First-principles data

Compound	System	Method	Al-O Wiberg bond order (bond to the leaving group)	Intrinsic atomic orbital charge on the central Al [e]	Intrinsic atomic orbital charge on the leaving O [e]
second saddle point on the path by which HF and H3O⁺ together cleave the Al–O bond of the Al2O3 model compound Al(OH)F(H2O)-OAl(OH)2(H2O) in water	3 further explicit waters, etchant at 1 mol/L, its parts already together, a path on which the metal first binds the new group; at this point: Al-O breaks	ωB97M-V/SMD//B3LYP-D4	0.09	1.57	-0.90